DFT results

[ωB97M-V/SMD//B3LYP-D4] transition state 1 in the aqueous-phase Zn–Te scission of the ZnTe model cluster Zn(OH)(H2O)2-TeH by HBr, 3 further explicit waters, etchant at 1 mol/L, its parts already together, a path on which the metal first binds the new group; at this point: Zn-Br forms: Zn-Te WBO (bond to leaving group) = 0.47, IAO net charge q(Zn) of the central atom = 1.41 e, intrinsic atomic orbital (IAO) charge of the departing tellurium = -0.65 e, Wiberg bond index (WBI) for the incipient Zn–Br bond = 0.05